Compound	Space group	Theory	Heat of formation [eV/atom]	lab value
As	#141	DFT (PBE)	0.23	As (yellow): formation enthalpy 15 kJ/mol (298 K, relative to grey As)
CaW2O7	R-3m	DFT (PBE)	-2.44	-
Sr2HgF6	P-3m1	r2SCAN meta-GGA	-3.36	-
LiYCdAs2	#156	r2SCAN meta-GGA	-1.04	-
pyrite-type OsSe2	-	DFT (PBE)	-0.17	formation enthalpy -120.1 kJ/mol (cubic, 298 K)
Li3ScCu2Ge2	#122	DFT (PBE)	-0.40	-
TaVO4	Pnc2	r²SCAN+rVV10	-2.98	-
Er3Pd2ZnAl3	#189	DFT (PBE)	-0.73	-